DFT results

Task: estimate the r2SCAN with half a core hole result for the O atom (of those within 4 Å) whose 1s level changes most at an O vacancy (charge 0) in InGaZnO₄ (amorphous, low density, 4.75 g/cm³) (remark: such values missed their lab check; a learned potential made the glass; some sites aren't minima in HSE06; some sites include a lasting rearrangement of the glass).
Answer: O K-edge XAS onset energy averaged over 15 sites (at a cross section of 0.25 Mb, broadened by 1 eV, aligned to the experimental ZnO peak) 531.47 eV, oxygen K-edge X-ray absorption threshold, lowest of 15 sites, taken where the cross section reaches 0.25 Mb with 1 eV broadening and calibration against the measured peak of ZnO 530.81 eV, highest O K-edge XAS onset energy among 15 sites (at a cross section of 0.25 Mb, broadened by 1 eV, aligned to the experimental ZnO peak) 532.15 eV, site-to-site variation in the oxygen K-edge onset (1σ, 15 sites) 0.41 eV, site-averaged oxygen K-edge X-ray absorption onset for the 3 atoms bound to 2 indium and 1 gallium (taken at 0.25 Mb after 1 eV broadening and calibration to the experimental peak of ZnO) 531.61 eV and O K-edge onset for O bonded to 1 In + 1 Ga + 1 Zn (σ = 0.25 Mb, 1 eV broadening, calibrated to expt. ZnO peak, avg. of 4 sites) 531.18 eV